Simulation summary

We ran HSEsol on Rb$_{2}$PbCl$_{6}$ (rubidium hexachloroplumbate(IV)) (Fm$\bar{3}$m, cubic) and found that its magnetization M is 0.00 Bohr magnetons per atom. When Lu3Fe2Si3 (Cmcm) is calculated with DFT (PBEsol), the magnetization M is 0.00 Bohr magnetons per atom.